Calculated properties

DFT (PBEsol) run on Cu2LiP2 [I4/mmm] finished: resistivity ρ at 300 K = 10 μΩ·cm